Computed values

PET-OMat-S (machine-learned potential) run on LaPtGa2Al(100) surface (No. 44), 12.8 Å film finished: surface energy = 1.10 J/m²
OFR2 run on ScRu2P2 (No. 139), neutral interstitial Ar, 25-atom cell, from the pure elements (remark: doubtful: it includes the strain energy of another functional's geometry) finished: formation energy = 8.39 eV
HSE06 hybrid DFT run on Hf2NbC3 (No. 164), Zr replacing Nb, 1 in 4 finished: density of states within about 0.4 eV of the Fermi level = 0.173 states/eV per atom
rVV10 run on Zr2Sn2S5Se3 (No. 156) finished: calculated widest gap near the Fermi level = 0.503 eV, calculated gap between filled and empty levels = 0.503 eV
r2SCAN meta-GGA run on K3CuC4N4 (No. 161), neutral C vacancy (3-fold site), 48-atom cell finished: net spin moment of the cell = 2 μB, largest spin moment on one atom = 1.252 μB
BEEF-vdW run on WVS3Se (No. 156), Sb replacing S (site 1 of 6), 1 in 18 finished: density of states within about 0.4 eV of the Fermi level = 0.356 states/eV per atom, spin polarisation near the Fermi level = -27.43 %, net spin moment of the cell = 5.577 μB, largest spin moment on one atom = 0.905 μB
r2SCAN meta-GGA run on IrCo2Ni(11-20) surface (No. 187), 7.8 Å film finished: surface energy = 2.51 J/m²
HISS run on Ti3ZnN (R-3m) finished: density of states within about 0.4 eV of the Fermi level = 0.472 states/eV per atom
DFT-LDA run on Ag2SiS3 (Cmc21) finished: mean electron effective mass = 0.20 electron masses
r2SCAN meta-GGA run on Hf2N2O (C2/m), C substituting for N (next to 4 Hf and 1 N), 16.7% C finished: lattice constant a = 13.92 Å, lattice constant b = 3.237 Å, lattice constant c = 8.036 Å, mean distance from the doped site to its 5 nearest neighbours = 2.155 Å, change in volume per atom = 0.836 %
HSE06 hybrid DFT run on LiGeBiTe3(11-20) surface (No. 156), 6.4 Å film finished: calculated band gap = 1.01 eV
WC run on CsLi3Ta2Nb2S12 (No. 12) finished: calculated band gap = 0.00 eV
HSE06+SOC run on NbSe2Br2 (No. 12), Te replacing Se (site 1 of 2), 1 in 20 finished: calculated widest gap near the Fermi level = 1.663 eV, calculated gap between filled and empty levels = 1.663 eV
r2SCAN meta-GGA run on Co5NiAg2 (No. 8) finished: density of states within about 0.4 eV of the Fermi level = 0.885 states/eV per atom, spin polarisation near the Fermi level = -70.06 %, largest spin moment on one atom = 1.941 μB
GW (G0W0@r²SCAN) run on geikielite (MgTiO3) (No. 148) finished: calculated widest gap near the Fermi level = 5.831 eV, calculated gap between filled and empty levels = 5.831 eV [experiment: band gap = 3.7 eV (geikielite)]
r2SCAN meta-GGA run on Ag2SiSTe2 (No. 36) finished: onset of strong absorption (10 per μm) = 1.706 eV, reflectance at 589 nm = 29.38 %, refractive index at 589 nm = 2.970, extinction coefficient at 589 nm = 1.029, refractive index at 193 nm = 1.847, extinction coefficient at 193 nm = 1.800
r2SCAN meta-GGA run on Mg2Pt4AlSi3 (No. 115), neutral antisite Al on the Mg sublattice, 40-atom cell finished: density of states within about 0.4 eV of the Fermi level = 0.378 states/eV per atom
HSE12 run on RbAgO2 (Pmmm), neutral Ag interstitial, 32-atom cell finished: calculated widest gap near the Fermi level = 1.550 eV, calculated gap between filled and empty levels = 0.096 eV, net spin moment of the cell = 0.998 μB, largest spin moment on one atom = 0.113 μB
SCAN+rVV10 run on Sc8As3Te3Se (R-3m), neutral Te vacancy, 30-atom cell finished: density of states within about 0.4 eV of the Fermi level = 0.556 states/eV per atom
DFT (PBEsol) run on K2CdO2(010) surface (No. 60), 9.2 Å film finished: surface energy = 0.57 J/m²
r2SCAN meta-GGA run on BiTeS(010) surface (No. 12), 6.4 Å film finished: work function = 4.11 eV
HSE06 hybrid DFT run on ZrVS4(010) surface (No. 7), 6.0 Å film finished: calculated band gap = 1.81 eV
PET-OMat-S (machine-learned potential) run on TaNi6Al (No. 123) finished: volume = 11.8 Å³ per atom
HSE06+D3(BJ) run on Hf2Zr3Se10 (No. 2), S replacing Se (site 3 of 5), 1 in 20 (remark: doubtful: it includes the strain energy of another functional's geometry) finished: substitution energy = -0.46 eV
r2SCAN meta-GGA run on AuCu2Sn3 (No. 164), Al replacing Sn (site 2 of 3), 1 in 18 finished: density of states within about 0.4 eV of the Fermi level = 0.314 states/eV per atom
HSE12s run on GeSe (No. 194) finished: density of states within about 0.4 eV of the Fermi level = 0.120 states/eV per atom
r²SCAN+SOC run on LaYBC2(100) surface (No. 107), 5.6 Å film finished: density of states within about 0.2 eV of the Fermi level = 0.606 states/eV per atom
r2SCAN meta-GGA run on Fe3Pt (No. 166), Pd replacing Pt, 1 in 8 finished: substitution energy = 0.53 eV
SOGGA run on V3Mn2Co (No. 123) finished: density of states within about 0.4 eV of the Fermi level = 0.842 states/eV per atom, spin polarisation near the Fermi level = 29.32 %, largest spin moment on one atom = 1.211 μB
OFR2 run on MgHf4In5 (No. 123), neutral interstitial O, 40-atom cell, from the pure elements (remark: doubtful: it includes the strain energy of another functional's geometry) finished: formation energy = -3.73 eV
HSE06 hybrid DFT run on Al3P2As (No. 6) finished: calculated widest gap near the Fermi level = 1.980 eV, calculated gap between filled and empty levels = 1.980 eV
r2SCAN meta-GGA run on LaY4Bi4Sb (Immm) finished: formation energy = -1.22 eV per atom